{"formula": "the aqueous cleavage of the Si-O bond of Si(C6H5)(OH)2-OSiH3 (a cluster model of a low-k film or a silane's monolayer) by water", "case": "3 further explicit waters, in pure water, associative path", "xc": "ωB97M-V/C-PCM//B3LYP-D4", "remark": "this method missed its lab check; the change with temperature is unreliable", "common logarithm of the transition-state theory (TST) rate per bond per second in pure water at 80 °C": -2.9, "common logarithm of the transition-state theory (TST) rate per bond per second in pure water at 160 °C": -1.7}
{"formula": "diamond-cubic Ge", "sg": "Fd-3m, cubic", "case": "substitutional Cd (Cd_Ge), at the measured lattice, charge 0, spin 1, about C3v symmetry, nucleus: Ge with 3 Ge at 2.41 to 2.44 Å and 1 Cd at 2.57 Å, with the most spin, mean of 3 alike", "xc": "r2SCAN on HSE06 geometries", "remark": "probably depends on the cell's size; sensitive to the k-mesh; the isotropic part lacks core polarization", "⁷³Ge Fermi contact hyperfine interaction [MHz]": -9.57, "⁷³Ge axial hyperfine parameter b (defined by A∥ = a + 2b) [MHz]": -4.40}
{"formula": "amorphous In-Ga-Zn oxide (In:Ga:Zn = 5:1:6)", "case": "O atom (bonded to 1 In and 2 Ga; 3.16 Å from the defect) at an O vacancy (charge +2; the missing O was bonded to 2 In and 2 Zn; nearest metals Zn at 2.2 Å, In at 2.2 Å, Zn at 2.6 Å, In at 2.6 Å and Ga at 3.3 Å)", "xc": "r2SCAN", "remark": "not checked against measurements; a learned potential made the glass; without the cell's charged background, about 0.2 eV higher per unit of positive charge; with the core hole its sign may differ", "O 1s binding energy shift in the initial-state approximation, relative to the O mean in the pristine film [eV]": 0.65, "O 1s binding energy shift in the initial-state approximation, relative to the same atom without the defect [eV]": -0.22}
{"formula": "a bilayer of SnSSe (Se-Sn-S from the bottom) on GaSe midway between AbbA BaC and AbbA CbA stacking", "case": "sites lettered from the bottom, anions in capitals, strained to a common lattice", "xc": "LDA", "remark": "not checked against measurements", "relative energy ΔE referenced to AbbA BaC stacking [meV per unit cell]": 15.55, "interlayer spacing d (between the facing atomic planes) [Å]": 3.136, "ΔV (top vacuum − bottom vacuum) [mV]": -374.3}